First-principles data

Within PET-OMAD-S (machine-learned potential), ScPb3Se4 in Pm-3m, no. 221 is found to have an elastic Debye temperature of 188.5 K.
Within DFT (PBEsol), tetra-auricupride (AuCu) (P = 9 GPa) is found to have an elastic Debye temperature of 240.3 K.
HgZnS2 in P3m1, no. 156 was studied in DFT (PBE), where its elastic Debye temperature equals 223.9 K.
Within DFT (PBEsol), TiTaGe2 in P4/mmm, no. 123 is found to have an elastic Debye temperature of 318.1 K.
Within DFT (r2SCAN), HfZrCN in P4/mmm is found to have an elastic Debye temperature of 630.4 K.
Within PET-OMAD-S (machine-learned potential), SiSn in Imm2 is found to have an elastic Debye temperature of 255.8 K.
PdAgSnSb in P3m1, no. 156 was studied in DFT (PBEsol), where its elastic Debye temperature equals 208.2 K.
Within DFT (PBEsol), ilmenite-type MgGeO3 (P = 4 GPa) is found to have an elastic Debye temperature of 714.7 K.
Within DFT (PBEsol), gamma-TiAl is found to have an elastic Debye temperature of 564.2 K.
InGaB2N4 in I-4, no. 82 was studied in DFT (PBEsol), where its elastic Debye temperature equals 790.2 K.
Within DFT (PBEsol), HfTaC2 in P-3m1, no. 164 is found to have an elastic Debye temperature of 512.8 K.
Within DFT (PBEsol), AlB2-type NbB2 in P6/mmm is found to have an elastic Debye temperature of 890.1 K. Experiment gives it a Debye temperature of 701 K.